Crystal  Symmetry  Functional  Density of states within about 0.4 eV of the Fermi level [states/eV per atom]
NiSi  Pmmn  SG4  0.281